formula  system  functional  remark  log10 of the uptake rate on TiN(100) over that on SiO2 at 150 °C  log10 of the uptake rate on TiN(100) over that on SiO2 at 250 °C  log10 of the uptake rate on TiN(100) over that on SiO2 at 350 °C
pristine TiN(100) against an amorphous SiO2 surface carrying 4.1 OH groups per nm²  initial uptake of tricarbonyl(cycloheptatriene)molybdenum after the inhibitor butylphosphonic acid (100 Pa; a layer with a one-molecule gap in each cell wherever it stays), precursor at 10 Pa  transition-state theory on r²SCAN+rVV10 (no better than guessing on published processes)  this method missed its lab check on sticking probabilities; first steps on ideal surfaces, not a film's selectivity; one patch of a glass that a learned potential made; the slab has a lower form; this approach missed its lab check on selectivity; uptake on SiO2 may be too high; uptake on TiN(100) is rough  -27.8  -23.0  -19.7